Calculated properties

[r²SCAN+D3(BJ)] C2CuN2Se2 (C2/m), at 2 GPa: spin polarisation near the Fermi level = -10.52 %
[PET-OMAD-S+D3(BJ) (machine-learned potential)] GaS (No. 166), +2.4% uniaxial strain along [11-20]: energy relative to the unstrained cell = 3.530 meV/atom, uniaxial stress, positive in tension = 2.233 GPa